crystal, system, functional, remark, "log10 rate ratio of uptake, H-covered Ru versus SiO2, at 150 °C", "log10 rate ratio of uptake, H-covered Ru versus SiO2, at 250 °C", "log10 rate ratio of uptake, H-covered Ru versus SiO2, at 350 °C"
"H(1 ML, fcc hollows)/Ru(0001) vs. amorphous SiO2 with 4.1 OH nm⁻²", "initial uptake of bis(cyclopentadienyl)ruthenium with no inhibitor, precursor pressure at the surface 10 Pa", transition-state theory on optB88-vdW//r²SCAN+rVV10 (no better than guessing on published processes), "r2SCAN+rVV10 missed its lab check on sticking probabilities; first steps on ideal surfaces, not a film's selectivity; one patch of a glass that a learned potential made; the slab has a lower form; this approach missed its lab check on selectivity; uptake on H-covered Ru may be too high", 0.5, -0.4, -1.0